Crystal	Space group	System	Theory	Remark	Result
Si dangling bond back-bonded to three O atoms near the interface of SiO2 on Si0.75Ge0.25(001) strained to Si	-	3.6 Å into the amorphous SiO2 from interface 2	HSE06	one site in one model	total spin moment in charge state 0 1 Bohr magnetons; Si–O bond length, the shortest bond of the Si atom, in charge state 0 1.62 Å; q_IAO(Si), charge state 0 1.40 e; highest Hirshfeld atomic spin density, on Si, q = 0 0.70 Bohr magnetons
β-Si3N4	P63/m, hexagonal	As-for-N substitution (AsN), charge -1, spin 1/2, on the N site with 3 Si at a mean 1.74 Å, about C1 symmetry, nucleus: As with 3 Si at 2.15 to 2.25 Å, part of the defect, 2.25 Å from the atom with the most spin	DD-PBE0 on HSE06 geometries	this charge is never the stable one	quadrupole coupling constant e²qQ/h of ⁷⁵As 48.5 MHz; net unpaired spin inside the atomic Voronoi polyhedron 0.005 electrons
P-decorated Σ3(111)/[1-10] coherent twin GB in fcc-Rh	-	1.33 solute atoms per nm²	PBEsol	the same calculation in r2SCAN missed its lab check	strongest-binding-site segregation energy, relative to the most stable site in bulk Rh (negative if bound) -0.09 eV
cubic GaN	F-43m, cubic	Ge_N at the ISF on the (111) plane, charge -1	PBEsol on r²SCAN geometries	not checked against measurements	dopant segregation energy at the site closest to the fault plane, taken from the side of the polar fault with the lower dopant energy, negative values meaning segregation is favored 0.177 eV; dopant segregation energy at the most favorable site near the fault, taken from the side of the polar fault with the lower dopant energy, negative values meaning segregation is favored 0.056 eV